Simulation summary

We ran Stillinger-Weber (force field) on orthorhombic ZnHg2SeTe2 (space group Imm2, orthorhombic) and found that its lowest optical phonon at the zone centre (negative if imaginary) is 47.40 cm⁻¹. When monoclinic In5P3Sb2 (space group Cm, monoclinic) is calculated with HSE06, the calculated band gap is 0.6 eV. When a substitutional bismuth impurity at the tellurium site (Bi(Te)) in orthorhombic FeTeS (space group Pmn21, orthorhombic) (with 25% bismuth) is calculated with RPBE, the calculated gap between filled and empty levels is 0.000 eV. When the (100) face of MnP-type zirconium monotelluride (space group Pnma, orthorhombic) (thickness t = 11.1 Å) is calculated with rVV10, the calculated band gap is 0.0 eV.